Calculated properties

Compound; Symmetry; Case; measured; Method; Remark; Result
trigonal LiScNiF₆; P321, no. 150; -; -; PBE+U; -; "lattice parameter a 8.874 angstrom; length of lattice vector c 4.646 angstrom"
orthorhombic Ge₂N₂O; Cmc2₁, no. 36; ε_biax = -1.2% in the (100) plane; -; LDA; -; electron effective mass 0.33 m0
hexagonal FeCo; P6̄m2, no. 187; -; FeCo (wairauite, Pm-3m): density 8.2 g/cm³; PBEsol; -; "calculated density 9.707 g cm⁻³; mean distance to the closest neighbouring atom 2.386 angstrom; lattice parameter a 2.422 angstrom; length of lattice vector c 3.867 angstrom; mean Fe-site bond distance (CN = 6) 2.386 angstrom"
rhombohedral Ti₃SiS₈; R3̄m, no. 166; -; -; LDA; -; volume 17.8 Å³/atom
InGaBi2; P-4m2; -; -; optB86b-vdW; -; volume 35.6 Å³/atom
hexagonal ScBN₂; P6̄m2, no. 187; using the AlBN₂ cell parameters; -; PBE+D2; -; "electronic DOS in a window of about ±0.2 eV centered on the Fermi energy 0.434 states/eV per atom; Fermi-surface average of v_F 2.405 10⁵ m/s"
CdCl₂; -; 2D sheet, ε_yy = +3%, other strain components zero, y in-plane and ⊥ shortest lattice vector; -; PBE; -; CBM depth below vacuum 4.26 eV
CoAs; Pnma; -; formation enthalpy -56.9 kJ/mol; PET-OMat-S (machine-learned potential); -; heat of formation -0.29 eV/atom
tetragonal AgO; P4₂/mmc, no. 131; ε_biax = -1.6% in the (001) plane; -; r2SCAN; -; "electronic DOS in a window of about ±0.2 eV centered on the Fermi energy 0.461 states/eV per atom; Fermi-surface average of v_F 3.435 10⁵ m/s; strain energy 2.818 meV/atom; mean in-plane normal stress in the tension-positive convention -1.688 GPa"
trigonal ordered VS₁.₅Se₀.₅; P3m1, no. 156; -; -; PBE+D3(BJ); -; volume 16.9 Å³/atom
HfSi3O8; Cmmm; -; -; GW (G₀W₀@PBEsol); -; calculated smallest valence-to-conduction band gap at the same k-point 5.604 eV
monoclinic In₂Ga₂SbBi₃; Pm, no. 6; ε_biax = -1.2% in the (001) plane; -; PBEsol; doubtful; electronic DOS in a window of about ±0.2 eV centered on the Fermi energy 0.311 states/eV per atom